* cubic AuSnTi6 (space group Pm-3): r2SCAN shear modulus G 75 GPa, elastic modulus (E) 189 GPa
* Rh7VSe36Cl24 (space group P1): r2SCAN+rVV10 shear modulus G 9 GPa, elastic modulus (E) 23 GPa
* tetragonal Ba2O7SrTi2 (space group I4/mmm): r2SCAN+rVV10 shear modulus G 70 GPa, elastic modulus (E) 179 GPa
* Hg8Zn3VSe12 (space group P1): r2SCAN+rVV10 shear modulus G 13 GPa, elastic modulus (E) 35 GPa
* tetragonal Cu3GaTe4 (space group I-42m): r2SCAN+rVV10 shear modulus G 15 GPa, elastic modulus (E) 41 GPa
* cubic GeNi2Sc (space group Fm-3m): r2SCAN shear modulus G 28 GPa, elastic modulus (E) 80 GPa
* hexagonal GaRuU (space group P-62m): PBEsol shear modulus G 31 GPa, elastic modulus (E) 86 GPa
* orthorhombic C3Ca3Cl2 (space group Cmcm): r2SCAN+rVV10 shear modulus G 28 GPa, elastic modulus (E) 73 GPa
* CaB2N2H10 (space group C2): r2SCAN+rVV10 shear modulus G 9 GPa, elastic modulus (E) 24 GPa
* Zr3BiN (space group Cmcm): r2SCAN shear modulus G 54 GPa, elastic modulus (E) 141 GPa
* Li3RuO4 (space group P2/c): r2SCAN shear modulus G 65 GPa, elastic modulus (E) 160 GPa
* tetragonal As2Pt4SbSr2 (space group I-4m2): r2SCAN shear modulus G 20 GPa, elastic modulus (E) 57 GPa
* triclinic Al8In3Sb12W (space group P1): r2SCAN+rVV10 shear modulus G 21 GPa, elastic modulus (E) 55 GPa
* hexagonal Co3N (tricobalt nitride) (space group P6322): r2SCAN shear modulus G 96 GPa, elastic modulus (E) 248 GPa
* cubic Bi4GaIn3 (space group P-43m): r2SCAN+rVV10 shear modulus G 17 GPa, elastic modulus (E) 45 GPa
* orthorhombic NScTi (space group Pnma): r2SCAN shear modulus G 48 GPa, elastic modulus (E) 127 GPa